DFT results

According to r2SCAN meta-GGA, Mg2CdP2 in P3m1 has a calculated minimum direct energy gap of 1.504 eV.
According to HSE06 hybrid DFT, B4P3N in Imm2 (+3% biaxial strain in the (010) plane, other dimensions held) has a calculated minimum direct energy gap of 1.196 eV.